Calculated properties

Within optB88-vdW//r2SCAN+rVV10, the reaction tBuCOOH → O2CtBu* + H* (by O-H scission; tBuCOOH = pivalic acid) on non-crystalline Al₂O₃ with 7.2 surface OH groups per square nanometer (1.11 nm² cell) (remark: r2SCAN+rVV10 missed its lab check on barriers; one patch of a glass that a learned potential made; the slab has a lower form) is found to have an E_TS relative to the separated reactants of -1.23 eV.